First-principles data

PET-OMat-S (machine-learned potential) run on (001) tetragonal Cu2Co surface (I4/mmm), 11.0 Å slab finished: surface formation energy = 1.59 J/m2
r²SCAN run on (11-20) rhombohedral VGe2Sb surface (R3m), 5.5 Å slab finished: surface formation energy = 0.57 J/m2
r²SCAN run on RhGe (Pnma), (001) surface, 12.9 Å film (remark: doubtful: it includes the strain energy of another functional's geometry) finished: surface formation energy = 1.69 J/m2
GGA-PBEsol run on (11-20) rhombohedral ordered PbS0.75Se0.25 surface (R-3m), 4.2 Å slab finished: surface formation energy = 0.27 J/m2
GGA-PBEsol run on (010) orthorhombic SnInAg surface (Amm2), 6.9 Å slab finished: surface formation energy = 0.62 J/m2
rigid-ion Morse (force field) run on (001) orthorhombic strontium stannate surface (Pnma), 8.7 Å slab finished: surface formation energy = 1.70 J/m2
LDA run on (010) sodium sulfate-V surface, 9.8 Å slab (remark: doubtful: it includes the strain energy of another functional's geometry) finished: surface formation energy = 0.63 J/m2
GGA-PBE run on (110) tetragonal AuNiMn2 surface (P4/mmm), 8.3 Å slab finished: surface formation energy = 1.30 J/m2
r²SCAN run on ZrTiW2N2 (Amm2), (010) surface, 7.0 Å film (remark: doubtful: it includes the strain energy of another functional's geometry) finished: surface formation energy = 2.60 J/m2
LDA run on (110) cubic AlGaCu surface (F-43m), 8.1 Å slab (remark: doubtful: it includes the strain energy of another functional's geometry) finished: surface formation energy = 1.42 J/m2
GGA-PBE run on NiAs-type CrSb (P63/mmc), (10-10) surface, 10.4 Å film finished: surface formation energy = 0.92 J/m2
GGA-PBE run on hexagonal hafnium monosilicide (HfSi) (P63/mmc), (10-10) face, 13.0 Å slab finished: surface formation energy = 1.34 J/m2
GGA-PBE run on wurtzite CdS (P63mc), (10-10) surface, 10.9 Å film finished: surface formation energy = 0.32 J/m2
GGA-PBE run on (010) orthorhombic Pd3Rb2Se4 surface (Fddd), 11.3 Å slab finished: surface formation energy = 0.64 J/m2
PBE+D3 run on cubic copper(II) selenide (CuSe) (F-43m), (110) face, 3.8 Å slab (remark: doubtful: it includes the strain energy of another functional's geometry) finished: surface formation energy = 0.66 J/m2
SevenNet-l3i5 (machine-learned potential) run on Mg3O2Se (P-3m1), (11-20) surface, 9.9 Å film finished: surface formation energy = 0.19 J/m2
r²SCAN run on W2MoSi6 (C2/m), (001) surface, 8.9 Å film finished: surface formation energy = 2.92 J/m2
GGA-PBE run on (100) orthorhombic W3NbC4 surface (Imm2), 5.9 Å slab finished: surface formation energy = 3.30 J/m2
LDA run on (0001) hexagonal PtMn3 surface (P63/mmc), 5.9 Å slab (remark: doubtful) finished: surface formation energy = 3.28 J/m2
GGA-PBEsol run on (010) monoclinic BiK2SbTe4 surface (C2/m), 8.9 Å slab finished: surface formation energy = 0.29 J/m2
optB86b-vdW run on monoclinic titanium aluminide (TiAl) (C2/m), (001) face, 17.3 Å slab (remark: doubtful: it includes the strain energy of another functional's geometry) finished: surface formation energy = 2.55 J/m2
PET-OMat-S (machine-learned potential) run on (001) C11b molybdenum disilicide surface, 3.9 Å slab finished: surface formation energy = 2.17 J/m2
MACE-MPA-0+D3(BJ) (machine-learned potential) run on rutile GeO2 (P42/mnm), (001) surface, 7.2 Å film finished: surface formation energy = 2.29 J/m2
r2SCAN+rVV10 run on (110) NaCl-type scandium monosulfide surface, 7.3 Å slab (remark: doubtful: it includes the strain energy of another functional's geometry) finished: surface formation energy = 1.29 J/m2
GGA-PBE run on (100) tetragonal CoFeCaP2 surface (I-4m2), 5.7 Å slab (remark: doubtful) finished: surface formation energy = 1.61 J/m2
PBE+D3 run on (111) vacancy-ordered double perovskite cesium hexachlorostannate surface (Fm-3m), 17.9 Å slab finished: surface formation energy = 0.17 J/m2
r²SCAN run on (11-20) hexagonal CuCo surface (P-6m2), 8.7 Å slab (remark: doubtful: it includes the strain energy of another functional's geometry) finished: surface formation energy = 2.17 J/m2
LAK run on (100) monoclinic Al6P3As2Sb surface (C2), 12.0 Å slab (remark: doubtful: it includes the strain energy of another functional's geometry) finished: surface formation energy = 0.94 J/m2
r2SCAN+D4 run on (100) body-centered tetragonal indium surface, 15.4 Å slab (remark: doubtful: it includes the strain energy of another functional's geometry) finished: surface formation energy = 0.51 J/m2 [experiment: In (I4/mmm): mean surface energy 0.6 J/m²]
MACE-MPA-0 (machine-learned potential) run on (11-20) rhombohedral ordered PbS0.6Se0.4 surface (R-3m), 4.2 Å slab finished: surface formation energy = 0.16 J/m2
GGA-PBEsol run on (11-20) WC-type molybdenum phosphide surface, 11.2 Å slab finished: surface formation energy = 2.71 J/m2
GGA-PBEsol run on (10-10) H-phase AlTi2C surface, 10.6 Å slab (remark: doubtful: it includes the strain energy of another functional's geometry) finished: surface formation energy = 2.96 J/m2